Computed values

Task: estimate the r²SCAN result for ScPtAu₂ in P4mm.
Answer: Sc 3d PDOS per atom integrated over occupied states 1.8, occupied Sc 3d band centre relative to EF -2.99 eV, Pt 5d PDOS per atom integrated over occupied states 9.1, occupied Pt 5d band centre relative to EF -3.11 eV, Au 5d PDOS per atom integrated over occupied states 9.7 and occupied Au 5d band centre relative to EF -4.83 eV

Q: What does r²SCAN give for SrCa₂Al₄ in Immm?
A: The interband ε2 at 0.5 eV is 20, the interband ε2 at 0.75 eV is 14, the interband ε2 at 1 eV is 16, the interband ε2 at 1.25 eV is 18, the interband ε2 at 1.5 eV is 21 and the interband ε2 at 2 eV is 17.

Q: What does r²SCAN+rVV10 give for RbLi₂AsI₆ in R3̄?
A: The theoretical direct band gap with SOC is 2.68 eV.

Task: estimate the r²SCAN result for MgGa₅ in Cmmm.
Answer: electric field gradient Vzz at Mg -0.01 ×10²¹ V/m²